Simulation summary

At the PBEsol level, InAl3P2Sb2 (Amm2) shows an energy of formation of -0.22 eV/atom. At the PBEsol level, In₂Bi₂SrO₇ (R32, no. 155) shows an energy of formation of -1.53 eV/atom. At the PBEsol level, Ni4Ag (R-3m) shows an energy of formation of 0.18 eV/atom. According to MACE-MPA-0 (machine-learned potential), InIr₂Zr (P4/mmm, no. 123) has an energy of formation of -0.54 eV/atom. At the MACE-MPA-0 (machine-learned potential) level, HfTiMnNi (P4mm) shows an energy of formation of -0.36 eV/atom. According to SCAN+rVV10, PdNiMg₂ (Fm3̄m, no. 225) has an energy of formation of -0.45 eV/atom. At the r2SCAN level, AlPt₂Hf₂Sb (I4̄2d, no. 122) shows an energy of formation of -1.12 eV/atom. At the LDA level, Be₂Sn₂SSe₃ (P3m1, no. 156) (remark: doubtful: it includes the strain energy of another functional's geometry) shows an energy of formation of -0.45 eV/atom. According to PET-OMat-S (machine-learned potential), HgCdSeTe (P3m1, no. 156) has an energy of formation of -0.34 eV/atom. At the PBEsol level, In2BNSb2 (Cm) shows an energy of formation of 0.14 eV/atom. According to PET-OMAD-S (machine-learned potential), Ti₃Te (Pm3̄n, no. 223) has an energy of formation of -0.45 eV/atom. At the TM level, HgCdBeTe₃ (Cm, no. 8) shows an energy of formation of -0.21 eV/atom. At the vdW-DF-cx level, Sn₄As₇N (R3, no. 146) (remark: doubtful: it includes the strain energy of another functional's geometry) shows an energy of formation of 0.11 eV/atom. At the r2SCAN level, Ra2Mg4Se5S (C2) shows an energy of formation of -1.74 eV/atom. According to r²SCAN+D3(BJ), NbBaSbO₆ (Cm, no. 8) has an energy of formation of -2.50 eV/atom. At the rVV10 level, Si₂TiS₃Se₃ (P3m1, no. 156) shows an energy of formation of -0.68 eV/atom.